Relaxed structures from a DFT study of these cases:
- atomic P on the Si-terminated Mo3Si(110) surface; 1.5 P atoms/nm²
- subsurface interstitial P under the Si-terminated Mo3Si(110) surface; 1.5 P atoms/nm²
- inward diffusion of P at the Si-terminated Mo3Si(110) surface; 1.5 P atoms/nm²
- outward diffusion of P at the Si-terminated Mo3Si(110) surface; 1.5 P atoms/nm²
- the transition state for diffusion of P into the Si-terminated Mo3Si(110) surface; 1.5 P atoms/nm²

They can include metastable forms, forms that only their symmetry keeps from distorting, and reference structures, such as a clean host or a free molecule. Many lattices were held, and may come from another functional. Learned potentials proposed many of the starting structures, and made any amorphous part.

A slab (36 Mo, 1 P and 16 Si atoms), relaxed in rev-vdW-DF2 with the first 16 atoms held:
53
Lattice="8.4742 0 0 -2.8247 7.9895 0 0 0 23.9" pbc="T T F"
Si 0 0 5.5
Si 4.237 0 5.5
Si -1.412 3.995 5.5
Si 2.825 3.995 5.5
Mo 6.356 1.498 6.365
Mo 0.706 2.497 6.365
Mo 0.706 5.493 6.365
Mo 3.531 6.491 6.365
Mo 2.119 0 7.23
Mo 3.531 1.997 7.23
Mo 4.943 3.995 7.23
Mo -2.119 5.992 7.23
Mo 7.768 0.499 8.095
Mo -0.706 3.495 8.095
Mo 2.119 4.494 8.095
Mo 2.119 7.49 8.095
Si 1.412 1.999 8.933
Si 5.65 1.996 8.933
Si 0 5.99 8.933
Si 4.237 5.994 8.933
Mo 3.514 0.512 9.835
Mo 3.547 3.482 9.835
Mo 6.335 4.508 9.832
Mo -2.098 7.476 9.832
Mo -0.706 1.997 10.667
Mo 0.703 3.996 10.665
Mo 2.119 5.992 10.661
Mo 3.534 7.988 10.665
Mo 2.116 1.501 11.55
Mo 4.946 2.494 11.55
Mo 4.936 5.5 11.557
Mo -0.699 6.484 11.557
Si 0.001 0 12.415
Si 2.817 4.005 12.404
Si 7.061 3.994 12.415
Si 1.42 7.979 12.404
Mo 6.431 1.437 13.271
Mo 0.63 2.558 13.272
Mo 0.78 5.437 13.287
Mo 3.457 6.547 13.287
Mo 3.531 1.997 14.109
Mo 4.939 4.001 14.105
Mo -2.119 5.992 14.112
Mo -0.702 7.983 14.105
Mo 7.848 0.464 15.076
Mo -0.786 3.53 15.076
Mo 2.246 4.405 15.088
Mo 1.991 7.579 15.087
Si 1.359 2.035 15.651
Si 5.703 1.96 15.651
Si 0.043 5.922 15.677
Si 4.194 6.062 15.677
P 2.118 5.993 16.997

A slab (36 Mo, 1 P and 16 Si atoms), relaxed in rev-vdW-DF2 with the first 16 atoms held:
53
Lattice="8.4742 0 0 -2.8247 7.9895 0 0 0 23.9" pbc="T T F"
Si 0 0 5.5
Si 4.237 0 5.5
Si -1.412 3.995 5.5
Si 2.825 3.995 5.5
Mo 6.356 1.498 6.365
Mo 0.706 2.497 6.365
Mo 0.706 5.493 6.365
Mo 3.531 6.491 6.365
Mo 2.119 0 7.23
Mo 3.531 1.997 7.23
Mo 4.943 3.995 7.23
Mo -2.119 5.992 7.23
Mo 7.768 0.499 8.095
Mo -0.706 3.495 8.095
Mo 2.119 4.494 8.095
Mo 2.119 7.49 8.095
Si 1.414 1.996 8.933
Si 5.655 1.995 8.931
Si 0.004 5.988 8.931
Si 4.237 5.992 8.934
Mo 3.515 0.511 9.841
Mo 3.554 3.486 9.827
Mo 6.343 4.503 9.83
Mo -2.101 7.471 9.826
Mo 6.35 0.001 10.664
Mo -0.699 1.993 10.68
Mo 0.712 3.99 10.681
Mo 2.116 5.997 10.665
Mo 4.95 2.494 11.545
Mo -0.7 6.485 11.543
Mo 2.109 1.505 11.558
Mo 4.941 5.495 11.552
Si 4.226 0.008 12.432
Si -1.41 3.993 12.414
Si 2.831 3.998 12.414
Si 5.647 7.983 12.41
Mo 6.421 1.434 13.272
Mo 0.628 2.553 13.299
Mo 0.789 5.455 13.274
Mo 3.473 6.533 13.253
Mo 3.524 2.026 14.113
Mo 4.94 3.999 14.114
Mo 6.348 5.99 14.11
Mo -0.742 7.984 14.103
Mo 7.813 0.449 15.068
Mo -0.783 3.553 15.076
Mo 2.183 4.471 15.07
Mo 2.049 7.545 15.075
Si 5.75 1.982 15.645
Si 0.047 5.91 15.645
Si 1.324 2.062 15.723
Si 4.179 6.035 15.654
P 3.115 0.748 16.35

A slab (36 Mo, 1 P and 16 Si atoms), relaxed in rev-vdW-DF2 with the first 16 atoms held:
53
Lattice="8.4742 0 0 -2.8247 7.9895 0 0 0 23.9" pbc="T T F"
Si 0 0 5.5
Si 4.237 0 5.5
Si -1.412 3.995 5.5
Si 2.825 3.995 5.5
Mo 6.356 1.498 6.365
Mo 0.706 2.497 6.365
Mo 0.706 5.493 6.365
Mo 3.531 6.491 6.365
Mo 2.119 0 7.23
Mo 3.531 1.997 7.23
Mo 4.943 3.995 7.23
Mo -2.119 5.992 7.23
Mo 7.768 0.499 8.095
Mo -0.706 3.495 8.095
Mo 2.119 4.494 8.095
Mo 2.119 7.49 8.095
Si 1.411 1.996 8.94
Si 5.656 1.987 8.921
Si 0.004 5.997 8.934
Si 4.233 6.002 8.928
Mo 3.505 0.517 9.841
Mo 3.552 3.482 9.82
Mo 6.344 4.511 9.811
Mo -2.095 7.478 9.841
Mo 6.354 0 10.67
Mo -0.7 1.99 10.674
Mo 0.707 3.999 10.678
Mo 2.117 5.998 10.661
Mo 4.957 2.474 11.516
Mo 4.948 5.493 11.525
Mo 2.064 1.522 11.586
Mo -0.68 6.48 11.576
Si -1.402 4.014 12.328
Si 0.005 0.003 12.435
Si 2.788 4 12.366
Si 1.411 7.951 12.408
Mo 3.492 6.519 13.23
Mo 6.41 1.433 13.281
Mo 0.578 2.623 13.41
Mo 0.774 5.408 13.388
Mo 3.532 2 13.992
Mo 4.95 3.991 14.022
Mo 2.114 0.014 14.065
Mo -2.051 5.955 14.177
P 6.975 3.103 14.937
Mo 2.448 4.347 15.031
Mo 2.117 7.523 15.001
Mo 7.917 0.432 15.055
Si 1.609 1.886 15.709
Si 4.26 6.069 15.658
Si 0.058 6.337 15.799
Si 5.343 1.813 15.872
Mo 0.249 3.956 16.048

A slab (36 Mo, 1 P and 16 Si atoms), relaxed in rev-vdW-DF2 with the first 16 atoms held:
53
Lattice="8.4742 0 0 -2.8247 7.9895 0 0 0 23.9" pbc="T T F"
Si 0 0 5.5
Si 4.237 0 5.5
Si -1.412 3.995 5.5
Si 2.825 3.995 5.5
Mo 6.356 1.498 6.365
Mo 0.706 2.497 6.365
Mo 0.706 5.493 6.365
Mo 3.531 6.491 6.365
Mo 2.119 0 7.23
Mo 3.531 1.997 7.23
Mo 4.943 3.995 7.23
Mo -2.119 5.992 7.23
Mo 7.768 0.499 8.095
Mo -0.706 3.495 8.095
Mo 2.119 4.494 8.095
Mo 2.119 7.49 8.095
Si 1.415 1.989 8.923
Si 5.65 2.003 8.939
Si -0.003 5.992 8.93
Si 4.23 5.991 8.94
Mo 3.514 0.508 9.827
Mo 3.552 3.488 9.837
Mo 6.327 4.513 9.833
Mo -2.115 7.474 9.834
Mo 0.746 3.987 10.625
Mo -0.696 1.982 10.66
Mo 2.109 6.005 10.679
Mo 3.532 7.988 10.678
Mo 2.111 1.503 11.555
Mo 4.935 2.49 11.576
Mo 4.912 5.493 11.591
Mo -0.709 6.495 11.561
Si -1.252 4.034 12.277
Si 4.201 0.03 12.437
Si 2.786 4.004 12.454
Si 5.654 7.958 12.455
Mo 6.46 1.405 13.306
Mo 0.641 2.55 13.267
Mo 0.742 5.445 13.279
Mo 3.396 6.563 13.281
P 5.411 3.693 13.708
Mo -0.749 7.972 14.112
Mo 3.585 2.088 14.175
Mo 6.2 5.895 14.179
Mo 1.926 7.519 15.035
Mo 7.853 0.474 15.105
Mo -0.832 3.516 15.055
Mo 2.176 4.456 15.132
Si -0.059 5.931 15.649
Si 1.354 2.041 15.655
Si 4.061 6.259 15.788
Si 5.778 1.726 15.893
Mo 4.628 3.905 15.855

A slab (36 Mo, 1 P and 16 Si atoms), relaxed in rev-vdW-DF2 with the first 16 atoms held:
53
Lattice="8.4742 0 0 -2.8247 7.9895 0 0 0 23.9" pbc="T T F"
Si 0 0 5.5
Si 4.237 0 5.5
Si -1.412 3.995 5.5
Si 2.825 3.995 5.5
Mo 6.356 1.498 6.365
Mo 0.706 2.497 6.365
Mo 0.706 5.493 6.365
Mo 3.531 6.491 6.365
Mo 2.119 0 7.23
Mo 3.531 1.997 7.23
Mo 4.943 3.995 7.23
Mo -2.119 5.992 7.23
Mo 7.768 0.499 8.095
Mo -0.706 3.495 8.095
Mo 2.119 4.494 8.095
Mo 2.119 7.49 8.095
Si 1.409 2.007 8.923
Si 5.648 1.999 8.948
Si 0.003 5.99 8.919
Si 4.225 5.992 8.928
Mo 3.51 0.505 9.825
Mo 3.559 3.479 9.846
Mo 6.333 4.508 9.832
Mo -2.105 7.483 9.83
Mo 0.701 4.004 10.645
Mo 6.35 0.003 10.681
Mo 7.761 2.007 10.669
Mo 2.11 6.001 10.678
Mo 2.099 1.508 11.524
Mo 4.927 5.524 11.538
Mo -0.701 6.482 11.526
Mo 4.978 2.459 11.603
P 8.439 0.053 12.335
Si 4.246 0.022 12.426
Si 2.822 4.007 12.372
Si 7.04 3.97 12.4
Mo 0.633 2.561 13.225
Mo 0.766 5.418 13.229
Mo 3.461 6.576 13.304
Mo 6.483 1.414 13.454
Mo 4.887 3.997 14.048
Mo -0.724 7.959 14.038
Mo 3.425 2.013 14.058
Mo 6.341 5.956 14.058
Si 8.059 0.014 14.984
Mo 2.141 4.433 15.024
Mo -0.885 3.513 15.106
Mo 1.988 7.572 15.065
Si 0.023 5.949 15.617
Si 1.292 1.996 15.674
Si 4.121 5.928 15.716
Si 5.245 2.131 15.76
Mo 7.403 1.609 16.594

A slab (36 Mo, 1 P and 16 Si atoms), relaxed in rev-vdW-DF2 with the first 16 atoms held:
53
Lattice="8.4742 0 0 -2.8247 7.9895 0 0 0 23.9" pbc="T T F"
Si 0 0 5.5
Si 4.237 0 5.5
Si -1.412 3.995 5.5
Si 2.825 3.995 5.5
Mo 6.356 1.498 6.365
Mo 0.706 2.497 6.365
Mo 0.706 5.493 6.365
Mo 3.531 6.491 6.365
Mo 2.119 0 7.23
Mo 3.531 1.997 7.23
Mo 4.943 3.995 7.23
Mo -2.119 5.992 7.23
Mo 7.768 0.499 8.095
Mo -0.706 3.495 8.095
Mo 2.119 4.494 8.095
Mo 2.119 7.49 8.095
Si 1.412 2.006 8.919
Si 5.688 2.01 8.931
Si -0.013 5.956 8.939
Si 4.23 5.967 8.906
Mo 3.527 0.495 9.811
Mo 3.578 3.445 9.806
Mo -2.077 7.502 9.811
Mo 6.271 4.556 9.936
Mo 2.137 5.975 10.639
Mo -0.674 1.982 10.666
Mo 0.739 3.973 10.664
Mo 3.585 7.952 10.665
Mo 2.185 1.504 11.535
Mo 5.01 2.423 11.501
P 5.325 5.943 11.603
Mo -0.633 6.501 11.559
Si 2.947 3.983 12.348
Si -1.343 3.918 12.408
Si 1.52 7.941 12.394
Si 0.131 0.169 12.478
Mo 0.82 5.448 13.201
Mo 3.57 6.379 13.198
Mo 6.501 1.408 13.272
Mo 0.762 2.595 13.335
Mo 3.639 1.936 14.045
Mo -2.011 5.957 14.045
Mo 5.064 3.934 14.069
Mo -0.589 7.967 14.115
Mo 2.32 4.391 14.982
Mo 2.156 7.483 15.003
Mo 7.957 0.417 15.053
Mo -0.688 3.54 15.072
Si 0.158 5.927 15.629
Si 5.824 1.889 15.685
Si 4.307 5.972 15.665
Si 1.522 2.013 15.763
Mo 3.86 3.344 16.414

A slab (36 Mo, 1 P and 16 Si atoms), relaxed in rev-vdW-DF2 with the first 16 atoms held:
53
Lattice="8.4742 0 0 -2.8247 7.9895 0 0 0 23.9" pbc="T T F"
Si 0 0 5.5
Si 4.237 0 5.5
Si -1.412 3.995 5.5
Si 2.825 3.995 5.5
Mo 6.356 1.498 6.365
Mo 0.706 2.497 6.365
Mo 0.706 5.493 6.365
Mo 3.531 6.491 6.365
Mo 2.119 0 7.23
Mo 3.531 1.997 7.23
Mo 4.943 3.995 7.23
Mo -2.119 5.992 7.23
Mo 7.768 0.499 8.095
Mo -0.706 3.495 8.095
Mo 2.119 4.494 8.095
Mo 2.119 7.49 8.095
Si 1.41 1.996 8.939
Si 5.656 1.988 8.922
Si 0.004 5.997 8.934
Si 4.234 6.001 8.928
Mo 3.504 0.516 9.839
Mo 3.552 3.482 9.822
Mo 6.344 4.51 9.812
Mo -2.095 7.476 9.84
Mo -0.701 1.992 10.675
Mo 0.708 4 10.676
Mo 2.118 5.998 10.66
Mo 3.53 7.988 10.668
Mo 4.958 2.474 11.518
Mo 4.949 5.492 11.527
Mo 2.063 1.525 11.58
Mo -0.677 6.478 11.576
Si -1.4 4.015 12.333
Si 0.003 0.004 12.426
Si 2.789 4.005 12.37
Si 1.41 7.948 12.408
Mo 3.491 6.512 13.235
Mo 6.406 1.425 13.281
Mo 0.574 2.629 13.404
Mo 0.775 5.41 13.394
Mo 3.53 1.998 13.985
Mo 4.976 3.974 14.036
Mo 2.102 0.026 14.054
Mo -2.058 5.955 14.164
Mo 7.92 0.418 15.047
P 6.995 3.048 14.971
Mo 2.471 4.326 15.035
Mo 2.114 7.511 15.004
Si 1.593 1.895 15.701
Si 4.259 6.062 15.663
Si 0.02 6.378 15.798
Si 5.316 1.804 15.876
Mo 0.258 4.008 16.025

A slab (36 Mo, 1 P and 16 Si atoms), relaxed in rev-vdW-DF2 with the first 16 atoms held:
53
Lattice="8.4742 0 0 -2.8247 7.9895 0 0 0 23.9" pbc="T T F"
Si 0 0 5.5
Si 4.237 0 5.5
Si -1.412 3.995 5.5
Si 2.825 3.995 5.5
Mo 6.356 1.498 6.365
Mo 0.706 2.497 6.365
Mo 0.706 5.493 6.365
Mo 3.531 6.491 6.365
Mo 2.119 0 7.23
Mo 3.531 1.997 7.23
Mo 4.943 3.995 7.23
Mo -2.119 5.992 7.23
Mo 7.768 0.499 8.095
Mo -0.706 3.495 8.095
Mo 2.119 4.494 8.095
Mo 2.119 7.49 8.095
Si 1.412 1.998 8.933
Si 5.656 1.996 8.932
Si 0.005 5.987 8.929
Si 4.235 5.991 8.934
Mo 3.514 0.512 9.838
Mo 3.552 3.486 9.831
Mo 6.342 4.503 9.828
Mo -2.101 7.471 9.825
Mo -0.701 1.997 10.683
Mo 0.71 3.993 10.681
Mo 2.115 5.993 10.668
Mo 3.525 7.987 10.659
Mo 4.949 2.493 11.547
Mo -0.701 6.483 11.541
Mo 2.108 1.511 11.55
Mo 4.94 5.494 11.556
Si 4.238 0.002 12.416
Si 8.453 0.001 12.4
Si -1.403 3.993 12.421
Si 2.831 3.998 12.426
Mo 6.417 1.437 13.281
Mo 0.646 2.558 13.308
Mo 0.789 5.471 13.288
Mo 3.47 6.532 13.259
Mo 2.079 0 14.041
Mo 3.52 1.995 14.113
Mo 4.935 3.993 14.117
Mo 6.338 5.983 14.094
Mo 7.871 0.421 15.033
Mo -0.78 3.54 15.066
Mo 2.182 4.467 15.069
Mo 2.056 7.587 15.09
P 5.763 1.971 15.576
Si 1.363 2.043 15.743
Si 0.039 5.955 15.666
Si 4.181 6.038 15.659
Si 2.982 0.452 16.525
